First-principles data

formula, symmetry, case, theory, remark, result
TiRh₂Sn intermetallic, I4/mmm, "point defect Sn_Ti⁰, 32-atom supercell", r2SCAN+SOC, "doubtful: the average over energy may be far from the value at the Fermi level itself, and can even change the other way", electronic DOS in a window of about ±0.4 eV centered on the Fermi energy 0.534 states/eV per atom
yttrium indium carbide (Y₆In₂C), Fm3̄m, -, DFT (PBEsol), -, electronic DOS in a window of about ±0.4 eV centered on the Fermi energy 0.656 states/eV per atom
Y₃IrPd₂Al₃ intermetallic, P31m, -, DFT (PBEsol), -, electronic DOS in a window of about ±0.4 eV centered on the Fermi energy 0.701 states/eV per atom
TiF, -, sheet, HISS, -, electronic DOS in a window of about ±0.4 eV centered on the Fermi energy 0.235 states/eV per atom
Sc₃PTe, P1̄, "point defect Oᵢ⁰, 30-atom supercell", vdW-DF3-opt2, -, electronic DOS in a window of about ±0.4 eV centered on the Fermi energy 0.781 states/eV per atom
Hf2Ti2CN3, P4/mmm, "O substituting for C, 1 in 4", DFT-LDA, -, electronic DOS in a window of about ±0.4 eV centered on the Fermi energy 0.371 states/eV per atom
Mg₆In₂Ga intermetallic, P6̄2m, "point defect Zn_In, 1 in every 6 substituted", DFT (PBEsol), doubtful, electronic DOS in a window of about ±0.4 eV centered on the Fermi energy 0.322 states/eV per atom
A15 Nb₃Ir, -, "point defect Ga_Ir, dopant: Ga, 25%", r2SCAN meta-GGA, -, electronic DOS in a window of about ±0.4 eV centered on the Fermi energy 0.819 states/eV per atom
Ag2Zn7, P-31m, "neutral H interstitial, 27-atom cell", r2SCAN meta-GGA, -, electronic DOS in a window of about ±0.4 eV centered on the Fermi energy 0.258 states/eV per atom
NpH3, P-3m1, "Y substituting for Np, 1 in 12", DFT-LDA, -, electronic DOS in a window of about ±0.4 eV centered on the Fermi energy 1.199 states/eV per atom; spin polarization ratio near the Fermi energy 8.22 %; net spin magnetization integrated over the cell 3.755 μB; maximum site-projected spin moment 2.744 μB
Sc₄Ir₃ intermetallic, R3̄m, "point defect Ti_Sc (7-fold site), 1 in every 16 substituted", DFT (PBEsol), -, electronic DOS in a window of about ±0.4 eV centered on the Fermi energy 0.507 states/eV per atom
ordered PtS₀.₅Se₁.₅, Cm, -, r2SCAN+D3(BJ), -, electronic DOS in a window of about ±0.4 eV centered on the Fermi energy 0.150 states/eV per atom
La2Au, Pnma, "Cu substituting for Au, 1 in 8", r2SCAN+rVV10, -, electronic DOS in a window of about ±0.4 eV centered on the Fermi energy 0.886 states/eV per atom
V6SnGe, Pm-3, "neutral Sn vacancy, 32-atom cell", BEEF-vdW, -, electronic DOS in a window of about ±0.4 eV centered on the Fermi energy 1.445 states/eV per atom
Ti2Mo4Si5, C2/c, -, HSE06 hybrid DFT, -, electronic DOS in a window of about ±0.4 eV centered on the Fermi energy 0.399 states/eV per atom
Y₃Au₂Ag intermetallic, P4/mmm, "point defect Vac_Au⁰, 24-atom supercell", r2SCAN meta-GGA, -, electronic DOS in a window of about ±0.4 eV centered on the Fermi energy 0.679 states/eV per atom